Calculated properties

According to DFT-r2SCAN, AuYGe (P6$_{3}$mc, hexagonal) has a root-mean-square Fermi velocity of 2.83 10⁵ m/s. At the DFT-r2SCAN level, Al$_{2}$Mo$_{3}$C (P4$_{1}$32, cubic) shows a root-mean-square Fermi velocity of 2.07 10⁵ m/s. At the DFT-r2SCAN level, C15 Co$_{2}$Ti shows a root-mean-square Fermi velocity of 2.75 10⁵ m/s and an excess of the majority spin's squared plasma frequency over the minority's of 5.2 eV². At the DFT-r2SCAN level, Ir$_{2}$Sc$_{3}$Si$_{3}$ (Cmcm, orthorhombic) shows a root-mean-square Fermi velocity of 2.85 10⁵ m/s. At the DFT-r2SCAN level, Ni$_{2}$FeMn$_{2}$ (I4/mmm, tetragonal) shows a root-mean-square Fermi velocity of 3.73 10⁵ m/s. According to DFT-r2SCAN, RuIr3B (P3m1) has a root-mean-square Fermi velocity of 6.15 10⁵ m/s. At the DFT-r2SCAN level, SnRh$_{4}$Mn$_{2}$Sb (R$\bar{3}$m, rhombohedral) shows a root-mean-square Fermi velocity of 6.05 10⁵ m/s and an excess of the majority spin's squared plasma frequency over the minority's of 17.1 eV². According to DFT-r2SCAN, NbTa$_{2}$S$_{6}$ (P$\bar{3}$1m, trigonal) has a root-mean-square Fermi velocity of 5.18 10⁵ m/s and a mean plasma frequency within the layers in r2SCAN of 5.24 eV. At the DFT-r2SCAN level, Ti2Mo2AlC3 (P63/mmc) shows a root-mean-square Fermi velocity of 3.19 10⁵ m/s. According to DFT-r2SCAN, Bi$_{2}$Rh$_{2}$Cs (I4/mmm, tetragonal) has a root-mean-square Fermi velocity of 5.68 10⁵ m/s and a ratio of the middle to the lowest plasma frequency of 1.8. At the DFT-r2SCAN level, Pb5Hg2Pd4Se5 (P4/mmm) shows a root-mean-square Fermi velocity of 4.35 10⁵ m/s and a ratio of the middle to the lowest plasma frequency of 1.3. According to DFT-r2SCAN, SnNi$_{2}$Sc$_{2}$ (P4/mbm, tetragonal) has a root-mean-square Fermi velocity of 4.18 10⁵ m/s. According to DFT-r2SCAN, Sc2Fe2Ge2C (C2/m) has a root-mean-square Fermi velocity of 3.20 10⁵ m/s. According to DFT-r2SCAN, NbHfCS$_{2}$ (P3m1, trigonal) has a root-mean-square Fermi velocity of 6.04 10⁵ m/s and a mean plasma frequency within the layers in r2SCAN of 4.66 eV. According to DFT-r2SCAN, CsW3O9 (P6/mmm) has a root-mean-square Fermi velocity of 8.00 10⁵ m/s. According to DFT-r2SCAN, Nb$_{5}$SnSe$_{8}$ (C2/m, monoclinic) has a root-mean-square Fermi velocity of 2.62 10⁵ m/s and a ratio of the middle to the lowest plasma frequency of 1.7. According to DFT-r2SCAN, Co$_{2}$NbYGe$_{4}$ (Immm, orthorhombic) has a root-mean-square Fermi velocity of 3.13 10⁵ m/s and a ratio of the highest to the lowest plasma frequency of 1.37. At the DFT-r2SCAN level, Ni$_{2}$LaSi$_{2}$ (I4/mmm, tetragonal) shows a root-mean-square Fermi velocity of 4.50 10⁵ m/s. At the DFT-r2SCAN level, Sn$_{3}$Ni$_{4}$P$_{9}$ (R3, rhombohedral) shows a root-mean-square Fermi velocity of 1.99 10⁵ m/s. According to DFT-r2SCAN, Tl$_{7}$Cs (R$\bar{3}$m, rhombohedral) has a root-mean-square Fermi velocity of 5.85 10⁵ m/s and a ratio of the middle to the lowest plasma frequency of 4.3. At the DFT-r2SCAN level, Nb$_{9}$S (Amm2, orthorhombic) shows a root-mean-square Fermi velocity of 3.78 10⁵ m/s and a ratio of the highest to the lowest plasma frequency of 3.12. According to DFT-r2SCAN, YIrGe2 (Immm) has a root-mean-square Fermi velocity of 5.20 10⁵ m/s and a ratio of the highest to the lowest plasma frequency of 1.97. At the DFT-r2SCAN level, Zr$_{3}$Te (I$\bar{4}$, tetragonal) shows a root-mean-square Fermi velocity of 1.59 10⁵ m/s. At the DFT-r2SCAN level, Ag7O8 (Fm-3m) shows a root-mean-square Fermi velocity of 2.66 10⁵ m/s. According to DFT-r2SCAN, LaLiGe$_{2}$ (Pnma, orthorhombic) has a root-mean-square Fermi velocity of 3.68 10⁵ m/s and a ratio of the highest to the lowest plasma frequency of 1.71. At the DFT-r2SCAN level, MnP (P63/mmc) shows a root-mean-square Fermi velocity of 2.84 10⁵ m/s. At the DFT-r2SCAN level, Y$_{2}$C$_{2}$I (C2/c, monoclinic) shows a root-mean-square Fermi velocity of 5.29 10⁵ m/s and a ratio of the middle to the lowest plasma frequency of 2.5. According to DFT-r2SCAN, V3P (I-4) has a root-mean-square Fermi velocity of 1.36 10⁵ m/s. At the DFT-r2SCAN level, Ta$_{2}$TiSe$_{6}$ (P$\bar{3}$1m, trigonal) shows a root-mean-square Fermi velocity of 5.31 10⁵ m/s and a mean plasma frequency within the layers in r2SCAN of 4.61 eV. According to DFT-r2SCAN, Zn$_{2}$PdNi$_{2}$ (I4/mmm, tetragonal) has a root-mean-square Fermi velocity of 5.28 10⁵ m/s. At the DFT-r2SCAN level, AlY$_{2}$Ge$_{2}$ (Immm, orthorhombic) shows a root-mean-square Fermi velocity of 5.57 10⁵ m/s. At the DFT-r2SCAN level, NiZr$_{2}$N (Cmcm, orthorhombic) shows a root-mean-square Fermi velocity of 3.42 10⁵ m/s and a ratio of the highest to the lowest plasma frequency of 1.35.